[r²SCAN] Zr3Co2Zn (space group P4/mmm, No. 123), V_{Zn}^{0} defect, 24 atoms/cell: DOS spin polarization near E_F = 40.05 %, max. atomic spin moment m_s = 1.579 μ_B
[r²SCAN] Sc5Co4Ga (space group P4/mmm, No. 123) (remark: doubtful): DOS spin polarization near E_F = 19.07 %
[r²SCAN+rVV10] Fe3Pt4Ni2 (space group C2/m), (100) surface, 7.8 Å film (remark: doubtful): DOS spin polarization near E_F = -47.25 %
[optPBE-vdW] Heusler MnCo2Sn, Ni_{Co} defect, substitution level 1/16 (remark: doubtful: the average over energy may be far from the value at the Fermi level itself, and can even change the other way): DOS spin polarization near E_F = 34.37 %
[r²SCAN] Hf2PdAg3 (space group P4mm, No. 99), Cu_{Pd} defect, substitution level 1/4: DOS spin polarization near E_F = 4.33 %, net μ_spin per cell = 1.193 μ_B, max. atomic spin moment m_s = 0.248 μ_B
[GGA-PBEsol] ZrNi3S3 (space group R-3, No. 148), Pd_{Ni} defect, substitution level 1/12 (remark: doubtful): DOS spin polarization near E_F = -7.24 %
[GGA-PBEsol] Fe3Co2 (space group P4/mmm, No. 123), (110)-oriented surface, 4.0 Å slab (remark: doubtful): DOS spin polarization near E_F = -46.65 %
[TASK] Ti2RhNiSb2 (space group R3m, No. 160), P_{Sb} defect (next to 3 Ni, 1 Rh and 6 Ti), substitution level 1/8: DOS spin polarization near E_F = 60.73 %, net μ_spin per cell = 3.976 μ_B, max. atomic spin moment m_s = 1.421 μ_B
[r²SCAN+rVV10] L12 PtCu3, Cr_{Pt} defect, substitution level 1/8: DOS spin polarization near E_F = 6.49 %, net μ_spin per cell = 4.599 μ_B, max. atomic spin moment m_s = 3.605 μ_B
[r²SCAN] B1 cadmium(II) oxide, Ni_{Cd} defect, substitution level 1/16: DOS spin polarization near E_F = -3.55 %, net μ_spin per cell = 2.006 μ_B, max. atomic spin moment m_s = 1.678 μ_B
[GGA-PBEsol] RuCo2Ga4 (space group I4/mmm, No. 139): DOS spin polarization near E_F = 3.71 %
[GGA-PBEsol] Ca2CoMoO6 (space group I4/m) (remark: doubtful: two programs disagree under PBEsol): DOS spin polarization near E_F = -61.52 %
[r²SCAN] Hf5Fe4Al (space group P4/mmm) (remark: doubtful): DOS spin polarization near E_F = 26.74 %
[HSE] CrZn4 (space group I4/m, No. 87), (110)-oriented surface, 8.4 Å slab (remark: doubtful): DOS spin polarization near E_F = -29.79 %
[vdW-DF2] Gd2CoAl4Ge2 (space group I4/mmm, No. 139), (001)-oriented surface, 9.7 Å slab (remark: doubtful): DOS spin polarization near E_F = -22.53 %
[GGA-PBEsol] Co4ZnGa3 (space group R-3m, No. 166), (11-20)-oriented surface, 6.0 Å slab (remark: doubtful): DOS spin polarization near E_F = -47.97 %
[r²SCAN] KLi2NiO2 (space group I4/mmm, No. 139): DOS spin polarization near E_F = -99.99 %, max. atomic spin moment m_s = 0.776 μ_B
[GGA-PBEsol] Cr2Se3 (space group P-31c), Zn substituting for Cr (site 2 of 3), 1 in 16 (remark: doubtful: the average over energy may be far from the value at the Fermi level itself, and can even change the other way): DOS spin polarization near E_F = 80.34 %
[HSE12s] CaFe2Si2 (space group I4/mmm, No. 139), (101)-oriented surface, 3.6 Å slab (remark: doubtful): DOS spin polarization near E_F = 91.62 %
[DFT-LDA] barium hexafluororhodate(IV) (BaRhF6) (space group R-3m, No. 166), Cl_{F} defect, substitution level 1/18 (remark: doubtful: the smearing may have much effect on the result): DOS spin polarization near E_F = -33.12 %, net μ_spin per cell = 2.489 μ_B, max. atomic spin moment m_s = 0.593 μ_B
[GGA-PBEsol] mcbirneyite (copper(II) orthovanadate), Co_{V} defect, substitution level 1/4 (remark: doubtful: the cells may be in different spin or electronic states, so their differences needn't come from the stated change): DOS spin polarization near E_F = -4.05 %, net μ_spin per cell = 1.337 μ_B
[r²SCAN] EuGa4 (space group I4/mmm, No. 139), Ga_{Eu}^{0} defect, 25 atoms/cell: DOS spin polarization near E_F = 65.22 %, net μ_spin per cell = 27.57 μ_B, max. atomic spin moment m_s = 6.886 μ_B
[r²SCAN] Ti4RuNi3 (space group P4/mmm), Co substituting for Ni (site 2 of 3), 1 in 12 (remark: doubtful): DOS spin polarization near E_F = -0.38 %, net μ_spin per cell = 3.01 μ_B, max. atomic spin moment m_s = 1.490 μ_B
[BEEF-vdW] Co2Ni2GeSi3 (space group Fmm2), (110) surface, 11.0 Å film (remark: doubtful): DOS spin polarization near E_F = -15.09 %